Computed values

formula  symmetry  system  functional  remark  temperature of complete disorder from a cluster expansion fitted to a machine-learned potential [K]
tetragonal GeMnNi  P4/nmm  pair: Mn Ni  PET-OMATPES, in a cluster expansion on structures that the potential relaxed and DFT didn't  or higher  4000
cubic LiMnNiSi  F4̄3m  pair: Li Mn  PET-OMATPES, in a cluster expansion on structures that the potential relaxed and DFT didn't  or higher  4000
orthorhombic Ca₂Pt₂Zn  Immm  pair: Pt Zn  PET-MAD, in a cluster expansion on structures that the potential relaxed and DFT didn't  or higher  4000